r2SCAN run on orthorhombic MgPd2 (Pnma), (0 1 0) surface plane finished: surface energy = 1.44 J/m2
r2SCAN run on rhombohedral Hf5N5Sc (R3m) finished: resistivity at 300 K of a square wire 8 nm wide in r2SCAN = 50.6 μΩ cm
r2SCAN+rVV10 run on triclinic HgIn6Te4 (P-1) finished: net magnetic moment = 0.00 μB/atom
an optimally tuned hybrid (PBE-based) run on GaAlN2 (P3m1) finished: tuned share of exact exchange at short range = 28.2 %, spread of the Wannier function that it's tuned on = 1.32 Å²
PBEsol run on InZr3N2 (P63/mmc) finished: shear modulus = 98 GPa, Young's modulus = 246 GPa
r2SCAN run on tetragonal BiNb5 (P4_2/mmc) finished: calculated band gap = 0.00 eV
r2SCAN run on triclinic Bi6FeNb3O18 (P1) finished: formation energy = -1.98 eV/atom
r2SCAN run on hexagonal S4TaW (P-6m2) finished: contrast of the reflectance between polarisations at 633 nm = 12 points
r2SCAN+rVV10 run on monoclinic AgInMgS3 (Cm) finished: bulk modulus = 61 GPa
AMSET without the carriers' screening of phonons (r2SCAN's bands fitted to HSE06's, with spin-orbit coupling) run on SrSc2S4 (Pnma) finished: mobility of holes at 300 K by AMSET = 32 cm²/(V s), peak power factor with holes at 300 K by AMSET = 2.2 μW/(cm K²), Seebeck coefficient with 10¹⁹ holes per cm³ at 300 K by AMSET = 244 μV/K, peak figure of merit with holes at 300 K for an assumed lattice = 0.06, mobility of holes at 300 K by AMSET along the second-best axis = 17 cm²/(V s), rate at which polar phonons scatter holes in the pure crystal at 300 K = 72.8 per ps
r2SCAN run on orthorhombic ZrSi2 (zirconium disilicide) (Fddd) finished: bulk modulus = 133 GPa
r2SCAN+rVV10 run on tetragonal Cu2Te2Tl (I4/mmm), (0 0 1) surface plane finished: work function = 3.46 eV
HSE06 run on monoclinic O6Se2Ti (P2_1/c), temperature: 300, grain: 50 finished: lattice thermal conductivity in its best direction at 300 K by the Boltzmann equation in HSE06 = 3.28 W/(m K), mean lattice thermal conductivity with one isotope of each element at 300 K by the Boltzmann equation in HSE06 = 2.65 W/(m K), share of the heat-carrying phonons' scattering that is by four-phonon collisions at 300 K by the Boltzmann equation in HSE06 = 22.2 %, free path beyond which half of the heat is carried at 300 K by the Boltzmann equation in HSE06 = 10.5 nm, lattice thermal conductivity along a at 300 K by the Boltzmann equation in HSE06 = 3.27 W/(m K), lattice thermal conductivity along b at 300 K by the Boltzmann equation in HSE06 = 2.19 W/(m K)
r2SCAN run on orthorhombic AlPtY (Pnma) finished: Fermi velocity = 4.46 10⁵ m/s
r2SCAN run on Li2GeO3 (Cmc21) finished: net magnetic moment = 0.00 μB/atom
r2SCAN run on tetragonal Nb2Si (I4/mcm), (2 1 1) surface plane finished: surface energy = 2.53 J/m2